{"compound": "BiSbSe3", "system": "two-dimensional crystal", "method": "MS2", "remark": "doubtful", "electron affinity [eV]": 4.88}
{"compound": "orthorhombic Ti2Pd3", "space_group": "Cmcm, #63", "system": "+1.2% shear strain between [010] and [001]", "method": "GGA-PBEsol", "⟨dNN⟩ [angstrom]": 2.611, "shortest Ti nearest-neighbour distance [angstrom]": 2.590, "maximum first-shell Ti–neighbour separation r_max [angstrom]": 3.122}